First-principles data

rev-vdW-DF2//r2SCAN+rVV10 gives the reaction SnCl2(g) → SnCl2* (addition to dangling bonds; the Sn atom bridges the two sites) at the two atoms of one dimer (bare Si and bare Si) on otherwise H-covered Si(001)-2×1 (2.36 nm² cell) (remark: not checked against measurements) a product energy relative to the isolated reactants of -1.25 eV.
HISS gives a Si dangling bond (backed by two Si and one O) near the interface of HfO2 on Si(001) (0.4 Å into the Si from interface 1, the upper (001) face of Si against HfO2, total charge +1, reaction: Si-H + H on an anion → bare Si + H2) (remark: one path at one site in one model; a doubtful saddle; no saddle lies above both ends; more than one step, with one saddle converged; the same calculation in HSE06 missed its lab check) a transition-state energy E_TS referenced to an isolated neutral DB, H2(g) and a hole at the silicon valence band edge of -0.37 eV.
rev-vdW-DF2 gives the reaction Mo(NH3)(CO)* → Mo(NH2)(CO)* + H* on Mo/N-terminated β-Mo2N(001) (remark: this method puts whole depositions too far uphill) a surface reaction energy ΔE, each adsorbate in its own cell of -0.82 eV.
DFT-LDA predicts that wurtzite GaN with Sc on 16.7% of the cation sites ((0001) film at +1% biaxial strain, one quasi-random Ga40Sc8N48 cell) (remark: the same calculation in r2SCAN+rVV10 missed its lab check) has an ε∞ (E ⊥ c) of 5.98 and an ε∞ (E ∥ c) of 6.12.
r²SCAN predicts that an O atom (bonded to 2 Ga and 1 Zn; 3.17 Å from the defect) (the lower in coupling of 2 such) at an O vacancy (charge +2; the missing O was bonded to 1 In and 2 Ga; nearest metals In at 2.3 Å, Ga at 2.5 Å, Zn at 2.9 Å, Ga at 3.1 Å and Ga at 3.5 Å) in amorphous InGaZnO4 of low density (5.53 g/cm³) (remark: such values missed their lab check; a learned potential made the glass) has a C_Q (e²qQ/h) of ¹⁷O of 5.19 MHz and a quadrupolar asymmetry parameter η_Q of 0.80.
r2SCAN-D4//ωB97X-D3(BJ) predicts that the gas-phase dissociative electron attachment e⁻ + SiCl3(NMe2) → SiCl3⁻ + NMe2 (remark: not checked against measurements) has a thermodynamic energy threshold E_thr at 0 K of 1.08 eV.
HSE06-D3//r2SCAN+rVV10 predicts that atomic F adsorbed on hydroxylated MgO(111), with 13.1 bridging OH per nm² (coverage 1.09 per nm², reacted: on 3 Mg, HO came loose from the slab, and in the surface 3 Mg-O bonds opened) (remark: not checked against measurements; other products may be lower) has a reactive adsorption energy E_ads vs. gas-phase adsorbate (more negative = stronger binding) of -2.17 eV.
ωB97M-V/C-PCM//B3LYP-D4 predicts that the F⁻-assisted reaction SiF3-OSiH3 + H2O (aq, Si-O cleavage, SiO2 cluster model) (with 3 extra explicit water molecules and 1 M etchant, via an associative route) (remark: this method missed its lab check; no saddle was found, so a constrained structure stands in for it; in ωB97M-V/SMD it lies below a neighboring minimum, so is no barrier from that side) has an activation free energy from the separated reactants to the first transition state (Si–F bond formation) at 25 °C of 27.6 kJ mol⁻¹.
r²SCAN predicts that tungsten segregated at the Ru(0001)∥Si-terminated 3C-SiC(111) coincidence interface (areal solute density 1/0.76 nm⁻², commensurate 4:3 surface cells, θ = 30°, ε(SiC) = 1.4%, 1.4%) (remark: this method missed its lab check; an idealized interface, with no sites tried inside the SiC) has a Rice-Wang change in cleavage work per impurity atom (negative when embrittling), impurity left on the Ru side of the cleaved interface of -0.04 eV and a ΔW_sep per unit area, solute staying with the Ru slab on separation of -0.01 J m-2.
PBEsol (partly with r2SCAN force constants) + T-matrix and Boltzmann transport gives Si on the P site in indium phosphide (q = -1, without phonon-carrier scattering) (remark: the same calculation in r2SCAN missed its lab check on dopants that give free carriers; the defect's scattering is probably a little low; the change in the bonds probably reaches beyond the atoms calculated) a κ_ph (T = 300 K, n_def = 1 × 10¹⁷ cm⁻³) of 51.1 W m-1 K-1, a phononic thermal conductivity at 300 K with 1 × 10¹⁸ defects per cubic centimeter of 50.9 W m-1 K-1, a lattice heat conductivity for 1 × 10¹⁹ defects per cubic centimeter at 300 K of 49.1 W m-1 K-1, a κ_L at 300 K with 1 × 10²⁰ defects/cm³ of 38.4 W m-1 K-1 and a k_L (300 K, defect conc. 1e21 cm⁻³) of 20.8 W m-1 K-1.
DFT-LDA gives layered hexagonal GaN (layers constrained to be planar) doped with 12.5% Ca on the cation sublattice and charge-compensated by 4.17% vacancies on the N sublattice (zero external stress, random alloy modelled by one Ga42Ca6N46 SQS) (remark: not checked against measurements) a unit-cell edge length a of 3.358 Å and a lattice parameter c of 4.624 Å.
HSE predicts that a complex of an O-on-N antisite defect and a Si vacancy in disilicon dinitride oxide (Cmc2_1) (charge 0, spin 1/2, about C1 symmetry, nucleus: O with 2 Si at 1.62 to 1.64 Å, 3.56 Å from the atom with the most spin) has an a_iso(¹⁷O) of -17.6 MHz, an axial component of the ¹⁷O hyperfine tensor, (A∥ − A_iso)/2 of -2.69 MHz, a ¹⁷O C_Q of -5.77 MHz, an electric field gradient asymmetry parameter of 0.04, an integrated spin magnetization in the atom's Voronoi volume of 0.015 electrons and a net s-electron spin within the atom's projector augmented-wave sphere of 0.002 electrons.
DD-PBE0 on HSE06 geometries gives Mn on the Si site in beta-silicon nitride (charge 0, spin 3/2, about Cs symmetry, nucleus: N with 2 Si at 1.69 to 1.72 Å and 1 Mn at 1.85 Å, 1.85 Å from the atom with the most spin, mean of 2 alike) an isotropic hyperfine parameter A_iso of ¹⁴N of 2.00 MHz, a ¹⁴N anisotropic hyperfine constant b (A∥ = a + 2b) of 0.82 MHz, a ¹⁴N quadrupole coupling constant e²qQ/h of -1.18 MHz and an integrated spin magnetization in the atom's Voronoi volume of 0.061 electrons.
ωB97M-V/SMD//B3LYP-D4 predicts that the intermediate in the aqueous cleavage of the Si-C bond of SiF3-CH3 (a cluster model of a low-k organosilicate) by HF (1 further explicit water, etchant at 1 mol/L, associative path; at this point: adduct) has a WBI(Si–C_leaving) of 0.80, an intrinsic atomic orbital (IAO) charge on the Si center of 1.96 e and a leaving-carbon IAO charge of -0.94 e.
ωB97M-V//ωB97X-D3(BJ) gives the gas-phase dissociation AlH(AsH3)⁻ (rearranged) → AlH⁻ + AsH3 (remark: not checked against measurements) a dissociation energy D_0 of 2.10 eV.
DFT-LDA predicts that Pb-substituted anatase TiO2 with 1 Pb on the Ti sublattice and 1 vacancy on the O sublattice per 16 f.u. (lowest arrangement found, stress-free, space group Pm, the ideal anatase cell's axes a ≤ b, single domain at 0 K and fixed strain) (remark: the same calculation in r2SCAN+rVV10 missed its lab check; functionals disagree over twofold along one direction) has a ⟨ε_s⟩ of 46.5, an ε_a(0) of 41.8, a b-axis static dielectric constant of 71.7 and a c-axis static κ of 26.1.
LC-ωPBE-D3(BJ)/SMD//B3LYP-D4 predicts that ethylenediamine-assisted hydrolysis of the Si–O bond in SiF3-OSiH3 (SiO2 cluster model) in aqueous solution (explicit solvation by 3 further H2O, 1 mol dm⁻³ etchant, associative mechanism as an alternative to the lowest route found) (remark: this method missed its lab check; rough, as a constrained structure stands in for a saddle) has a Δ‡G at 25 °C (greatest increase from the reactants or any preceding local minimum) of 40.4 kJ mol⁻¹.
PBEsol on r2SCAN+rVV10 geometries predicts that a freestanding GaN thin film with (10-10) orientation and 6 cation layers derived from the wurtzite structure (P63mc) (2×1 supercell, 1 NH3 adsorbed on each surface per 33 Å² cell) (remark: not checked against measurements; sensitive to the arrangement of H) has an unsigned vacuum potential jump ΔV_vac between opposite faces of 0.00 eV.
r²SCAN predicts that the C54 TiSi2(001) / 4 atomic planes of bcc Mo(110) / C54 TiSi2(001) junction (layer sequence from the bottom, lattice-matched with 4:11:4 surface cells, maximum strain of 2.6%, close-packed rows rotated 13° and 13°, each relative to the crystal below, lattice parameters a < b < c) (remark: an idealized interface) has an interlayer spacing (between the lower TiSi2 and the Mo) of 2.23 Å, a shortest Si-Mo nearest-neighbor distance between the bottom TiSi2 and the Mo film of 2.44 Å and a shortest Ti-Mo nearest-neighbor distance between the bottom TiSi2 and the Mo film of 2.54 Å.
r²SCAN gives wurtzite-type GaN with beryllium substituted on 12.5% and titanium on 12.5% of the cation sites (fully relaxed, single Ga36Be6Ti6N48 SQS, single domain) (remark: not checked against measurements) an elastic constant C11 of 336 GPa, an elastic constant C12 of 132 GPa, an elastic constant C13 of 108 GPa, an elastic constant C33 of 330 GPa and an elastic constant C44 of 92 GPa.
scalar-relativistic r2SCAN predicts that a free pair of neutral silver and iridium atoms (lowest state found, positive when the dipole vector (− to +) points toward Ir) has a net electric dipole at a pair distance of 0.9 Å of -0.04 D, a net electric dipole at a pair distance of 1 Å of 0.73 D, a net electric dipole at a pair distance of 1.1 Å of 1.86 D, a net electric dipole at a pair distance of 1.2 Å of 2.59 D, a net electric dipole at a pair distance of 1.3 Å of 1.59 D and a net electric dipole at a pair distance of 1.4 Å of 0.86 D.
PBE0-D3(BJ) gives the gas-phase reaction IrCp(CO)(PEt3) → IrCp(PEt3) + CO an interatomic distance from iridium to the carbon atom of the leaving ligand in the reactant of 1.810 Å, an overall Wiberg-Mayer bond order between the leaving ligand and the rest of the complex of 1.31, a reciprocal of the compliance constant of the bond that breaks of 502 N/m, a sum of Bader atomic charges over the leaving ligand in the reactant of -0.32 e and an electronic dissociation energy to unrelaxed fragments of 353 kJ mol⁻¹.
r2SCAN+rVV10 predicts that substitutional molybdenum on the sulfur sublattice of an unsupported 2H-MoS2 monolayer at 4% tensile biaxial strain has a favored charge state with the Fermi energy at the gap centre of 0.00 e.
ωB97M-V/SMD//B3LYP-D4 with 12 explicit outer waters plus a DLPNO-CCSD(T) correction found without them gives the formation of [Hf(C6H4O2)(OH)2(H2O)2] from [Hf(OH)4(H2O)2] and C6H6O2 in aqueous solution with release of 2 H2O (ligand, in any protonation state: catecholate) (remark: not checked against measurements, and ωB97M-V/SMD's mean absolute error on binding constants is 1.8 log units) a log K_eq at 25 °C of 7.1.